DFT results

formula & space group & case & method & result \\
\hline
aluminium (Al) & Fm-3m, No. 225 & indium as a solute on the (111) face, unreconstructed, with the B step (close-packed, with a triangular microfacet), on the vicinal (332) surface with terraces 13.1 Å wide, one In per 8.5 Å of step, with In attached to the step as an adatom & PBEsol & Δz above the unrelaxed step-edge atoms 0.20 Å; signed horizontal distance from the ideal, unrelaxed step edge (downhill positive) 2.36 Å; closest In-Al contact 2.91 Å \\
ruthenium monoaluminide (RuAl) & Pm-3m, No. 221 & atomic H_ads on the (110) face, unreconstructed, with the step along [1-11], on the vicinal (5 4 -1) surface with terraces 10.9 Å wide, one H per 10.3 Å of step, with H at the step, bonded to 1 Ru of the terrace and 1 Ru of the step's edge & PBEsol & Δz above the unrelaxed step-edge atoms 1.00 Å; signed horizontal distance from the ideal, unrelaxed step edge (downhill positive) -1.46 Å; closest H-Ru contact 1.80 Å \\
copper (Cu) & Fm-3m, No. 225 & germanium as a solute on the (111) face, unreconstructed, with the B step (close-packed, with a triangular microfacet), on the vicinal (332) surface with terraces 11.7 Å wide, one Ge per 7.6 Å of step, with Ge in place of a top-layer Cu atom at the step's foot & PBEsol & Δz above the unrelaxed step-edge atoms -1.95 Å; signed horizontal distance from the ideal, unrelaxed step edge (downhill positive) 0.90 Å; closest Ge-Cu contact 2.46 Å \\
metallic rhodium (Rh) & Fm-3m, No. 225 & indium as a solute on the (111) face, unreconstructed, with the B step (close-packed, with a triangular microfacet), on the vicinal (332) surface with terraces 12.3 Å wide, one In per 8.0 Å of step, with In in place of a step-edge Rh atom & PBEsol & Δz above the unrelaxed step-edge atoms 0.19 Å; signed horizontal distance from the ideal, unrelaxed step edge (downhill positive) 0.08 Å; closest In-Rh contact 2.73 Å \\